Computed values

At the rev-vdW-DF2 level, tetragonal ordered Cd₀.₅Zn₀.₅O [P4/nmm, #129] (on the lattice of SnZnO2) shows a DOS within ~0.2 eV of EF of 0.277 states/eV per atom.

According to WC, hexagonal B4 Nb1 Sc1 [P6/mmm, #191] has a DOS within ~0.2 eV of EF of 0.157 states/eV per atom, a GH of 244.4 GPa, a polycrystalline Young's modulus (Hill) of 551.9 GPa, a single-crystal elastic constant C11 of 618.9 GPa, a single-crystal elastic constant C12 of 58.33 GPa and a single-crystal elastic constant C13 of 112.5 GPa.

At the LDA level, L10 PtZn shows a DOS within ~0.2 eV of EF of 0.211 states/eV per atom and a mean carrier speed at the Fermi energy of 11.37 10⁵ m/s.

At the PW91 level, CoNiPI [P3m1] shows a DOS within ~0.2 eV of EF of 0.722 states/eV per atom and a mean carrier speed at the Fermi energy of 2.984 10⁵ m/s.

According to PW91, C54 TiSi₂ has a DOS within ~0.2 eV of EF of 0.361 states/eV per atom.

At the PBEsol level, tetragonal ordered Ta₀.₅Nb₀.₅Ga₃ [P4/mmm, #123] (+1.5% biaxial strain in the (001) plane) shows a DOS within ~0.2 eV of EF of 0.166 states/eV per atom, an energy relative to the unstrained structure of 6.847 meV per atom and a mean in-plane stress σ∥ (positive = tensile) of 4.657 GPa.

According to PBEsol, Si4C3Ge [Amm2] (+2% uniaxial strain along [001], other dimensions held) has a DOS within ~0.2 eV of EF of 0.117 states/eV per atom, an energy relative to the unstrained structure of 3.766 meV per atom and a uniaxial stress σ (positive in tension) of 5.469 GPa.

At the PBE level, trigonal As2 Cr1 Fe1 [P-3m1, #164] (+1.5% biaxial strain in the (0001) plane, other dimensions held) shows a DOS within ~0.2 eV of EF of 0.686 states/eV per atom, a mean carrier speed at the Fermi energy of 3.253 10⁵ m/s, a spin polarization ratio near the Fermi energy of 47.08 %, a highest spin moment of any atom of 2.461 μ_B, an energy relative to the unstrained structure of 5.724 meV per atom and a mean in-plane stress σ∥ (positive = tensile) of 4.214 GPa.